Relaxed structures from a DFT study of a neutral N atom on Si's site in clean Si(001)-2×1, strained by −3.0% in its plane

They can include metastable forms and reference structures, such as a clean host or a free molecule. Learned potentials proposed many of the starting structures, and made any amorphous part.

A slab (H32NSi223, net moment 1 μB), relaxed in r2SCAN+rVV10 with the first 64 atoms held:
256
Lattice="14.9135 0 0 0 14.9135 0 0 0 32.5" pbc="T T F"
H 1.111 1.864 6
H 2.618 1.864 6
H 4.839 1.864 6
H 6.346 1.864 6
H 8.568 1.864 6
H 10.074 1.864 6
H 12.296 1.864 6
H 13.803 1.864 6
H 1.111 5.593 6
H 2.618 5.593 6
H 4.839 5.593 6
H 6.346 5.593 6
H 8.568 5.593 6
H 10.074 5.593 6
H 12.296 5.593 6
H 13.803 5.593 6
H 1.111 9.321 6
H 2.618 9.321 6
H 4.839 9.321 6
H 6.346 9.321 6
H 8.568 9.321 6
H 10.074 9.321 6
H 12.296 9.321 6
H 13.803 9.321 6
H 1.111 13.049 6
H 2.618 13.049 6
H 4.839 13.049 6
H 6.346 13.049 6
H 8.568 13.049 6
H 10.074 13.049 6
H 12.296 13.049 6
H 13.803 13.049 6
Si 0 1.864 6.993
Si 3.728 1.864 6.993
Si 7.457 1.864 6.993
Si 11.185 1.864 6.993
Si 0 5.593 6.993
Si 3.728 5.593 6.993
Si 7.457 5.593 6.993
Si 11.185 5.593 6.993
Si 0 9.321 6.993
Si 3.728 9.321 6.993
Si 7.457 9.321 6.993
Si 11.185 9.321 6.993
Si 0 13.049 6.993
Si 3.728 13.049 6.993
Si 7.457 13.049 6.993
Si 11.185 13.049 6.993
Si 0 0 8.38
Si 3.728 0 8.38
Si 7.457 0 8.38
Si 11.185 0 8.38
Si 0 3.728 8.38
Si 3.728 3.728 8.38
Si 7.457 3.728 8.38
Si 11.185 3.728 8.38
Si 0 7.457 8.38
Si 3.728 7.457 8.38
Si 7.457 7.457 8.38
Si 11.185 7.457 8.38
Si 0 11.185 8.38
Si 3.728 11.185 8.38
Si 7.457 11.185 8.38
Si 11.185 11.185 8.38
Si 1.865 0 9.759
Si 5.596 0 9.768
Si 9.318 0 9.761
Si 13.049 0 9.766
Si 1.865 3.727 9.757
Si 13.049 3.726 9.763
Si 5.611 3.761 9.794
Si 9.303 3.76 9.785
Si 1.864 7.457 9.755
Si 5.59 7.458 9.766
Si 9.324 7.456 9.758
Si 13.05 7.456 9.762
Si 1.864 11.187 9.757
Si 5.61 11.155 9.791
Si 9.302 11.151 9.786
Si 13.049 11.187 9.764
Si 1.866 1.864 11.138
Si 5.596 1.875 11.149
Si 9.319 1.875 11.135
Si 1.866 5.594 11.133
Si 13.05 5.592 11.146
Si 1.865 9.32 11.134
Si 13.048 9.32 11.146
Si 1.866 13.049 11.138
Si 5.595 13.039 11.149
Si 9.318 13.038 11.135
Si 13.048 1.864 11.152
Si 5.642 5.644 11.213
Si 9.271 5.642 11.199
Si 5.64 9.273 11.21
Si 9.27 9.268 11.2
Si 13.048 13.049 11.152
Si 0.008 1.864 12.527
Si 3.724 1.867 12.527
Si 7.466 1.921 12.526
Si 11.174 1.866 12.528
Si 0.009 5.592 12.523
Si 3.726 5.596 12.518
Si 11.174 5.593 12.515
Si 0.007 9.321 12.523
Si 3.725 9.318 12.517
Si 11.173 9.319 12.516
Si 0.008 13.049 12.527
Si 3.724 13.047 12.528
Si 7.465 12.992 12.525
Si 11.173 13.047 12.527
Si 7.466 5.862 12.701
Si 7.46 9.052 12.699
Si 0.01 -0.001 13.911
Si 3.713 0 13.91
Si 7.467 0 13.896
Si 11.165 0 13.91
Si 0.019 3.729 13.91
Si 3.726 3.734 13.908
Si 11.169 3.734 13.909
Si 7.475 3.834 13.915
Si 0.01 7.456 13.906
Si 3.825 7.457 13.896
N 7.462 7.456 13.885
Si 11.064 7.455 13.891
Si 7.473 11.079 13.915
Si 0.018 11.184 13.909
Si 3.726 11.18 13.908
Si 11.169 11.18 13.909
Si 5.873 7.46 15.071
Si 9.041 7.452 15.117
Si 1.861 0 15.32
Si 5.595 0.001 15.261
Si 9.309 -0.001 15.316
Si 13.043 -0.001 15.267
Si 1.874 3.73 15.317
Si 5.604 3.73 15.271
Si 9.319 3.729 15.324
Si 13.051 3.73 15.263
Si 1.917 7.456 15.302
Si 12.991 7.456 15.25
Si 1.874 11.184 15.316
Si 5.603 11.184 15.273
Si 9.319 11.183 15.323
Si 13.05 11.183 15.263
Si 5.6 1.862 16.64
Si 13.048 1.865 16.639
Si 5.656 5.65 16.558
Si 9.259 5.647 16.631
Si 13.041 5.6 16.63
Si 5.652 9.266 16.56
Si 9.256 9.262 16.626
Si 13.04 9.313 16.63
Si 13.048 13.047 16.64
Si 5.599 13.053 16.641
Si 1.867 1.865 16.713
Si 9.315 1.861 16.714
Si 1.874 5.6 16.703
Si 1.873 9.313 16.702
Si 1.867 13.048 16.713
Si 9.314 13.05 16.715
Si 3.808 5.633 18
Si 11.179 5.63 18.002
Si 14.877 5.6 18.048
Si 3.804 9.282 18.003
Si 11.176 9.279 17.999
Si 14.876 9.314 18.048
Si 3.771 1.862 18.059
Si 7.42 1.864 18.069
Si 11.218 1.862 18.057
Si 14.877 1.868 18.059
Si 7.418 5.586 18.056
Si 7.417 9.326 18.054
Si 7.419 13.049 18.07
Si 11.217 13.049 18.058
Si 14.877 13.046 18.059
Si 3.771 13.052 18.059
Si 11.264 -0.001 19.449
Si 14.88 0 19.44
Si 14.834 3.737 19.439
Si 3.79 3.758 19.401
Si 11.194 3.755 19.402
Si 3.821 7.457 19.44
Si 7.421 7.456 19.435
Si 11.254 7.456 19.435
Si 14.881 7.457 19.44
Si 3.787 11.158 19.402
Si 11.192 11.154 19.4
Si 14.834 11.176 19.439
Si 3.814 0 19.453
Si 7.422 0 19.454
Si 7.374 3.729 19.454
Si 7.373 11.183 19.452
Si 1.889 0.003 20.718
Si 1.861 3.748 20.687
Si 9.299 3.73 20.719
Si 1.894 7.459 20.711
Si 9.338 7.454 20.719
Si 1.86 11.172 20.689
Si 9.297 11.177 20.718
Si 9.346 14.911 20.728
Si 5.624 0 20.948
Si 13.081 -0.001 20.933
Si 5.556 3.733 20.937
Si 12.999 3.743 20.906
Si 5.629 7.456 20.94
Si 13.075 7.456 20.924
Si 5.555 11.179 20.936
Si 12.998 11.167 20.905
Si 1.872 1.883 22.062
Si 9.323 1.866 22.089
Si 1.868 5.594 22.078
Si 9.318 5.591 22.089
Si 1.87 9.325 22.077
Si 9.317 9.316 22.089
Si 1.871 13.039 22.065
Si 9.323 13.041 22.087
Si 13.042 1.876 22.337
Si 13.043 5.592 22.349
Si 13.043 9.319 22.349
Si 13.04 13.034 22.336
Si 5.589 1.869 22.364
Si 5.592 5.593 22.367
Si 5.592 9.319 22.366
Si 5.59 13.043 22.362
Si 3.627 1.752 23.641
Si 11.097 1.751 23.642
Si 0.093 1.996 23.611
Si 7.55 1.988 23.649
Si 0.09 5.468 23.631
Si 3.63 5.71 23.648
Si 11.092 5.715 23.645
Si 3.631 9.2 23.649
Si 11.091 9.202 23.644
Si 0.092 9.439 23.629
Si 0.091 12.913 23.614
Si 7.551 12.926 23.646
Si 3.627 13.16 23.639
Si 11.097 13.164 23.643
Si 7.55 5.473 23.651
Si 7.55 9.442 23.652
Si 8.448 0 24.385
Si 2.723 3.73 24.39
Si 10.196 3.731 24.391
Si 0.983 7.453 24.379
Si 8.45 7.457 24.394
Si 2.726 11.181 24.389
Si 10.194 11.186 24.392
Si 0.965 14.91 24.358
Si 10.651 0.001 25.172
Si 0.519 3.724 25.172
Si 7.997 3.729 25.189
Si 3.178 7.455 25.18
Si 10.651 7.459 25.183
Si 0.522 11.183 25.171
Si 7.995 11.186 25.189
Si 3.16 14.912 25.158

A slab (H32NSi223, net moment 1 μB), relaxed in r2SCAN+rVV10 with the first 64 atoms held:
256
Lattice="14.9135 0 0 0 14.9135 0 0 0 32.5" pbc="T T F"
H 1.111 1.864 6
H 2.618 1.864 6
H 4.839 1.864 6
H 6.346 1.864 6
H 8.568 1.864 6
H 10.074 1.864 6
H 12.296 1.864 6
H 13.803 1.864 6
H 1.111 5.593 6
H 2.618 5.593 6
H 4.839 5.593 6
H 6.346 5.593 6
H 8.568 5.593 6
H 10.074 5.593 6
H 12.296 5.593 6
H 13.803 5.593 6
H 1.111 9.321 6
H 2.618 9.321 6
H 4.839 9.321 6
H 6.346 9.321 6
H 8.568 9.321 6
H 10.074 9.321 6
H 12.296 9.321 6
H 13.803 9.321 6
H 1.111 13.049 6
H 2.618 13.049 6
H 4.839 13.049 6
H 6.346 13.049 6
H 8.568 13.049 6
H 10.074 13.049 6
H 12.296 13.049 6
H 13.803 13.049 6
Si 0 1.864 6.993
Si 3.728 1.864 6.993
Si 7.457 1.864 6.993
Si 11.185 1.864 6.993
Si 0 5.593 6.993
Si 3.728 5.593 6.993
Si 7.457 5.593 6.993
Si 11.185 5.593 6.993
Si 0 9.321 6.993
Si 3.728 9.321 6.993
Si 7.457 9.321 6.993
Si 11.185 9.321 6.993
Si 0 13.049 6.993
Si 3.728 13.049 6.993
Si 7.457 13.049 6.993
Si 11.185 13.049 6.993
Si 0 0 8.38
Si 3.728 0 8.38
Si 7.457 0 8.38
Si 11.185 0 8.38
Si 0 3.728 8.38
Si 3.728 3.728 8.38
Si 7.457 3.728 8.38
Si 11.185 3.728 8.38
Si 0 7.457 8.38
Si 3.728 7.457 8.38
Si 7.457 7.457 8.38
Si 11.185 7.457 8.38
Si 0 11.185 8.38
Si 3.728 11.185 8.38
Si 7.457 11.185 8.38
Si 11.185 11.185 8.38
Si 1.865 0 9.759
Si 5.596 0 9.768
Si 9.318 0 9.76
Si 13.049 0 9.766
Si 1.865 3.727 9.757
Si 13.049 3.726 9.764
Si 5.611 3.76 9.792
Si 9.303 3.761 9.786
Si 1.864 7.457 9.755
Si 5.589 7.458 9.766
Si 9.324 7.456 9.759
Si 13.049 7.456 9.762
Si 1.865 11.187 9.757
Si 5.611 11.156 9.791
Si 9.302 11.151 9.787
Si 13.049 11.187 9.764
Si 1.867 1.864 11.138
Si 5.597 1.876 11.149
Si 9.32 1.875 11.134
Si 1.865 5.593 11.133
Si 13.049 5.592 11.146
Si 1.865 9.32 11.133
Si 13.048 9.32 11.147
Si 1.867 13.049 11.139
Si 5.597 13.039 11.149
Si 9.32 13.038 11.135
Si 13.049 1.864 11.153
Si 5.641 5.643 11.212
Si 9.27 5.644 11.201
Si 5.64 9.274 11.209
Si 9.269 9.268 11.201
Si 13.049 13.049 11.152
Si 0.01 1.863 12.527
Si 3.725 1.867 12.527
Si 7.468 1.921 12.525
Si 11.175 1.867 12.528
Si 0.008 5.592 12.523
Si 3.726 5.595 12.516
Si 11.173 5.595 12.516
Si 0.008 9.32 12.523
Si 3.725 9.32 12.516
Si 11.173 9.319 12.517
Si 0.009 13.049 12.527
Si 3.725 13.047 12.528
Si 7.467 12.993 12.526
Si 11.175 13.047 12.528
Si 7.461 5.863 12.701
Si 7.457 9.052 12.699
Si 0.021 0 13.912
Si 3.724 0.001 13.909
Si 7.478 0 13.897
Si 11.176 0 13.91
Si 0.011 3.728 13.909
Si 3.719 3.734 13.908
Si 11.161 3.734 13.91
Si 7.468 3.834 13.914
Si 0.019 7.456 13.906
Si 3.833 7.458 13.892
N 7.463 7.456 13.886
Si 11.072 7.457 13.893
Si 7.467 11.079 13.913
Si 0.011 11.184 13.909
Si 3.719 11.18 13.909
Si 11.162 11.18 13.909
Si 5.88 7.459 15.068
Si 9.05 7.453 15.121
Si 1.874 0 15.32
Si 5.606 0 15.262
Si 9.323 -0.001 15.316
Si 13.055 0 15.267
Si 1.865 3.729 15.316
Si 5.596 3.729 15.27
Si 9.31 3.73 15.325
Si 13.043 3.73 15.263
Si 1.929 7.456 15.301
Si 13.001 7.457 15.25
Si 1.865 11.183 15.316
Si 5.596 11.184 15.271
Si 9.31 11.183 15.324
Si 13.043 11.183 15.263
Si 5.602 1.862 16.641
Si 13.05 1.866 16.64
Si 5.661 5.648 16.556
Si 9.264 5.648 16.633
Si 13.045 5.6 16.63
Si 5.658 9.266 16.558
Si 9.262 9.263 16.63
Si 13.044 9.313 16.63
Si 13.05 13.047 16.639
Si 5.602 13.052 16.64
Si 1.87 1.866 16.714
Si 9.319 1.862 16.715
Si 1.878 5.6 16.702
Si 1.877 9.312 16.702
Si 1.87 13.048 16.713
Si 9.318 13.05 16.714
Si 3.813 5.629 17.998
Si 11.185 5.625 18.003
Si 14.881 5.604 18.047
Si 3.81 9.286 18.001
Si 11.181 9.286 18.001
Si 14.88 9.31 18.048
Si 3.774 1.867 18.059
Si 7.424 1.86 18.07
Si 11.221 1.867 18.059
Si 14.88 1.864 18.059
Si 7.423 5.591 18.056
Si 7.422 9.323 18.055
Si 3.774 13.046 18.059
Si 11.221 13.045 18.058
Si 7.423 13.054 18.069
Si 14.88 13.05 18.058
Si 3.771 0 19.443
Si 11.221 -0.001 19.441
Si 14.836 0 19.449
Si 7.428 3.73 19.445
Si 14.886 3.737 19.431
Si 3.842 3.758 19.41
Si 11.248 3.756 19.412
Si 3.779 7.456 19.428
Si 7.379 7.457 19.445
Si 11.211 7.456 19.428
Si 14.837 7.457 19.448
Si 3.839 11.157 19.411
Si 7.427 11.184 19.444
Si 11.245 11.156 19.411
Si 14.884 11.177 19.43
Si 7.379 0 19.462
Si 1.849 0 20.716
Si 9.305 -0.001 20.728
Si 1.91 3.748 20.687
Si 9.35 3.733 20.72
Si 1.855 7.457 20.707
Si 9.298 7.456 20.722
Si 1.907 11.169 20.689
Si 9.348 11.18 20.72
Si 5.562 0 20.947
Si 13.018 -0.001 20.934
Si 5.63 3.734 20.937
Si 13.072 3.744 20.909
Si 5.566 7.456 20.938
Si 13.012 7.456 20.925
Si 5.628 11.18 20.936
Si 13.071 11.168 20.907
Si 1.884 1.88 22.062
Si 9.331 1.867 22.087
Si 1.877 5.595 22.077
Si 9.324 5.593 22.092
Si 1.878 9.32 22.076
Si 9.324 9.319 22.09
Si 1.881 13.035 22.063
Si 9.329 13.045 22.089
Si 13.046 1.877 22.338
Si 13.045 13.034 22.338
Si 5.597 1.869 22.363
Si 5.599 5.594 22.366
Si 13.048 5.593 22.35
Si 5.598 9.319 22.365
Si 13.048 9.319 22.35
Si 5.596 13.044 22.362
Si 0.099 1.758 23.61
Si 7.559 1.751 23.644
Si 3.636 1.989 23.642
Si 11.102 1.987 23.644
Si 3.639 5.475 23.648
Si 11.099 5.475 23.648
Si 0.099 5.713 23.628
Si 0.099 9.199 23.627
Si 3.638 9.44 23.646
Si 11.098 9.439 23.647
Si 3.636 12.925 23.642
Si 11.101 12.924 23.645
Si 0.097 13.153 23.61
Si 7.556 13.165 23.646
Si 7.555 5.714 23.655
Si 7.555 9.202 23.652
Si 2.737 0 24.374
Si 10.209 0 24.383
Si 0.996 3.731 24.378
Si 8.458 3.732 24.394
Si 2.736 7.458 24.39
Si 10.201 7.457 24.396
Si 0.999 11.18 24.376
Si 8.457 11.184 24.395
Si 0.531 -0.001 25.132
Si 8.008 0.002 25.175
Si 3.192 3.73 25.183
Si 10.659 3.729 25.184
Si 0.532 7.456 25.169
Si 8.001 7.459 25.19
Si 3.193 11.184 25.184
Si 10.659 11.183 25.186

A slab (H32NSi223, net moment 1 μB), relaxed in r2SCAN+rVV10 with the first 64 atoms held:
256
Lattice="14.9135 0 0 0 14.9135 0 0 0 32.5" pbc="T T F"
H 1.111 1.864 6
H 2.618 1.864 6
H 4.839 1.864 6
H 6.346 1.864 6
H 8.568 1.864 6
H 10.074 1.864 6
H 12.296 1.864 6
H 13.803 1.864 6
H 1.111 5.593 6
H 2.618 5.593 6
H 4.839 5.593 6
H 6.346 5.593 6
H 8.568 5.593 6
H 10.074 5.593 6
H 12.296 5.593 6
H 13.803 5.593 6
H 1.111 9.321 6
H 2.618 9.321 6
H 4.839 9.321 6
H 6.346 9.321 6
H 8.568 9.321 6
H 10.074 9.321 6
H 12.296 9.321 6
H 13.803 9.321 6
H 1.111 13.049 6
H 2.618 13.049 6
H 4.839 13.049 6
H 6.346 13.049 6
H 8.568 13.049 6
H 10.074 13.049 6
H 12.296 13.049 6
H 13.803 13.049 6
Si 0 1.864 6.993
Si 3.728 1.864 6.993
Si 7.457 1.864 6.993
Si 11.185 1.864 6.993
Si 0 5.593 6.993
Si 3.728 5.593 6.993
Si 7.457 5.593 6.993
Si 11.185 5.593 6.993
Si 0 9.321 6.993
Si 3.728 9.321 6.993
Si 7.457 9.321 6.993
Si 11.185 9.321 6.993
Si 0 13.049 6.993
Si 3.728 13.049 6.993
Si 7.457 13.049 6.993
Si 11.185 13.049 6.993
Si 0 0 8.38
Si 3.728 0 8.38
Si 7.457 0 8.38
Si 11.185 0 8.38
Si 0 3.728 8.38
Si 3.728 3.728 8.38
Si 7.457 3.728 8.38
Si 11.185 3.728 8.38
Si 0 7.457 8.38
Si 3.728 7.457 8.38
Si 7.457 7.457 8.38
Si 11.185 7.457 8.38
Si 0 11.185 8.38
Si 3.728 11.185 8.38
Si 7.457 11.185 8.38
Si 11.185 11.185 8.38
Si 1.867 0 9.76
Si 5.601 0 9.775
Si 9.321 0 9.764
Si 13.052 0 9.769
Si 1.865 3.725 9.757
Si 5.601 3.734 9.771
Si 13.05 3.73 9.768
Si 9.303 3.773 9.797
Si 1.864 7.457 9.757
Si 5.585 7.457 9.757
Si 9.327 7.457 9.756
Si 13.05 7.457 9.766
Si 9.302 11.14 9.797
Si 1.865 11.188 9.757
Si 5.601 11.18 9.771
Si 13.05 11.184 9.768
Si 1.882 1.864 11.141
Si 9.336 1.879 11.137
Si 1.854 5.59 11.132
Si 1.854 9.324 11.133
Si 1.882 13.05 11.141
Si 9.336 13.035 11.137
Si 5.617 1.873 11.158
Si 13.064 1.865 11.156
Si 5.598 5.607 11.157
Si 13.038 5.595 11.157
Si 9.257 5.663 11.219
Si 5.598 9.307 11.157
Si 9.257 9.251 11.219
Si 13.038 9.318 11.157
Si 5.617 13.041 11.159
Si 13.064 13.048 11.157
Si 0.027 1.864 12.533
Si 3.743 1.867 12.531
Si 7.493 1.939 12.538
Si 11.193 1.869 12.534
Si 0.006 5.592 12.53
Si 3.715 5.595 12.511
Si 11.167 5.603 12.54
Si 0.006 9.321 12.53
Si 3.715 9.32 12.511
Si 11.168 9.312 12.54
Si 0.027 13.048 12.533
Si 3.743 13.048 12.531
Si 7.493 12.975 12.538
Si 11.193 13.046 12.534
Si 7.375 5.894 12.648
Si 7.374 9.02 12.648
N 7.106 7.457 13.547
Si 0.038 0 13.917
Si 3.742 0 13.915
Si 7.502 0 13.898
Si 11.194 0 13.917
Si 0.045 3.729 13.918
Si 3.752 3.737 13.909
Si 11.199 3.735 13.921
Si 7.5 3.877 13.916
Si 0.053 7.456 13.915
Si 3.797 7.457 13.894
Si 11.167 7.457 13.934
Si 7.5 11.036 13.916
Si 0.045 11.183 13.918
Si 3.752 11.178 13.909
Si 11.199 11.18 13.921
Si 5.897 7.457 14.929
Si 1.892 0 15.327
Si 5.631 0 15.263
Si 9.344 0 15.328
Si 13.075 0 15.277
Si 1.907 3.731 15.323
Si 5.636 3.728 15.271
Si 9.354 3.749 15.334
Si 13.084 3.73 15.277
Si 1.934 7.457 15.315
Si 13.076 7.457 15.282
Si 1.906 11.183 15.323
Si 5.636 11.185 15.271
Si 9.354 11.164 15.334
Si 13.084 11.184 15.277
Si 9.397 7.456 15.438
Si 5.749 5.677 16.508
Si 5.748 9.236 16.509
Si 5.643 1.862 16.642
Si 5.644 13.052 16.642
Si 1.907 1.866 16.721
Si 9.357 1.871 16.717
Si 13.089 1.865 16.653
Si 1.937 5.599 16.714
Si 13.113 5.593 16.656
Si 1.936 9.314 16.714
Si 13.112 9.321 16.656
Si 1.907 13.047 16.721
Si 9.357 13.042 16.717
Si 13.089 13.048 16.653
Si 9.406 5.579 16.767
Si 9.405 9.333 16.766
Si 3.899 5.646 17.976
Si 3.898 9.266 17.976
Si 0.008 1.869 18.073
Si 3.817 1.862 18.061
Si 7.465 1.867 18.074
Si 11.262 1.865 18.073
Si 0.037 5.593 18.072
Si 7.48 5.592 18.061
Si 11.31 5.587 18.105
Si 0.037 9.321 18.072
Si 7.479 9.322 18.061
Si 11.308 9.325 18.104
Si 0.008 13.045 18.073
Si 7.465 13.047 18.074
Si 11.262 13.047 18.073
Si 3.818 13.051 18.06
Si 3.861 3.768 19.388
Si 3.889 7.456 19.435
Si 7.488 7.457 19.448
Si 3.861 11.145 19.388
Si 0.015 0 19.454
Si 3.865 -0.001 19.455
Si 7.475 0 19.456
Si 11.313 -0.001 19.462
Si 7.432 3.733 19.458
Si 11.291 3.718 19.476
Si 14.898 3.732 19.465
Si 0.031 7.457 19.459
Si 11.337 7.456 19.483
Si 7.431 11.181 19.458
Si 11.291 11.194 19.476
Si 14.898 11.182 19.465
Si 1.944 0 20.724
Si 9.395 0 20.738
Si 1.939 3.749 20.689
Si 9.357 3.732 20.735
Si 1.966 7.457 20.717
Si 9.404 7.456 20.739
Si 1.939 11.165 20.689
Si 9.357 11.181 20.735
Si 5.678 0 20.95
Si 5.617 3.734 20.94
Si 5.692 7.457 20.945
Si 5.617 11.179 20.94
Si 13.134 0 20.953
Si 13.09 3.723 20.968
Si 13.153 7.457 20.967
Si 13.089 11.189 20.967
Si 1.944 1.881 22.068
Si 9.38 1.866 22.103
Si 1.938 5.591 22.088
Si 9.384 5.593 22.108
Si 1.939 9.322 22.087
Si 9.383 9.32 22.108
Si 1.944 13.033 22.069
Si 9.38 13.046 22.103
Si 5.653 1.869 22.366
Si 13.117 1.859 22.385
Si 5.657 5.593 22.371
Si 13.115 5.59 22.388
Si 5.658 9.32 22.37
Si 13.115 9.323 22.388
Si 5.653 13.044 22.366
Si 13.117 13.054 22.385
Si 3.697 1.754 23.648
Si 0.178 1.986 23.642
Si 0.178 12.924 23.643
Si 3.698 13.162 23.649
Si 11.152 1.748 23.666
Si 7.607 1.986 23.66
Si 0.169 5.469 23.657
Si 7.61 5.473 23.665
Si 3.702 5.712 23.659
Si 11.155 5.712 23.672
Si 3.702 9.204 23.658
Si 11.155 9.203 23.671
Si 0.17 9.441 23.655
Si 7.61 9.439 23.666
Si 7.607 12.926 23.66
Si 11.153 13.168 23.666
Si 8.5 -0.001 24.403
Si 2.797 3.732 24.407
Si 10.249 3.73 24.412
Si 1.071 7.455 24.399
Si 8.509 7.456 24.412
Si 2.798 11.184 24.407
Si 10.249 11.186 24.413
Si 1.081 14.911 24.385
Si 3.269 0.001 25.177
Si 10.699 0.001 25.198
Si 0.599 3.723 25.196
Si 8.048 3.727 25.202
Si 3.265 7.458 25.193
Si 10.708 7.458 25.206
Si 0.6 11.186 25.196
Si 8.049 11.185 25.203
